Within DFT (LDA), ordered Ta0.5Nb0.5 in P4/mmm, no. 123 is found to have a density of states within about 0.4 eV of the Fermi energy of 1.428 states/eV per atom.
Cd3In2Al in Cmmm, no. 65 ((001) biaxial strain, ε = -1.2%) was studied in DFT-r2SCAN, where its V/N equals 23.0 A^3/atom.